transition-state theory on r²SCAN+rVV10 (no better than guessing on published processes) gives the initial uptake of bis(ethylcyclopentadienyl)ruthenium after the inhibitor bis(dimethylamino)dimethylsilane (100 Pa; a full layer wherever it stays) on TiN(111), with a full layer of O in the places of the next N, and H on one O in three versus methylated amorphous SiO2 (a model of SiOCH), with 2.8 Si-CH3 and 1.4 OH per nm² (precursor at 10 Pa) (remark: this method missed its lab check on sticking probabilities; first steps on ideal surfaces, not a film's selectivity; one patch of a glass that a learned potential made; the slab may have a lower form; this approach missed its lab check on selectivity; uptake on SiOCH may be too high; uptake on oxidised TiN is rough) an orders of magnitude in uptake-rate ratio, oxidized TiN over SiOCH, at 250 °C of 8.3 and an orders of magnitude in uptake-rate ratio, oxidized TiN over SiOCH, at 350 °C of 6.4.